crystal; space group; functional; D(E) averaged from about 0.2 eV below to about 0.2 eV above EF [states/eV per atom]
NbPtS2Se2; Pm, No. 6; HSE06+D3(BJ); 0.371
Pd4AuCu; P4/mmm; WC; 1.321